DFT results

monoclinic hafnium oxide [No. 14], $\mathrm{Sc_{Hf}}$-$\mathrm{Sn_{Hf}}$ pair, charge 0, spin 1/2, about C1 symmetry, nucleus: Hf with 7 O at 2.03 to 2.21 Å, 2.14 Å from the atom with the most spin
functional: HSE06
remark: the isotropic part lacks core polarization
Hf-177 isotropic HFCC: -18.8 MHz
axial part (A∥ − A$_{iso}$)/2 of the ¹⁷⁷Hf hyperfine tensor: -0.80 MHz

HfZrO$_4$ (HZO) [No. 7], $\mathrm{Au_{Hf}}$, polar orthorhombic phase, Hf and Zr in alternate (001) planes, charge 0, spin 1/2, about C1 symmetry, nucleus: Hf with 7 O at 2.05 to 2.25 Å, 4.56 Å from the atom with the most spin
functional: DD-PBE0 on HSE06 geometries
remark: hardly checked against measurements for such a metal; the isotropic part lacks core polarization
Hf-177 isotropic HFCC: -2.12 MHz
axial part (A∥ − A$_{iso}$)/2 of the ¹⁷⁷Hf hyperfine tensor: 0.41 MHz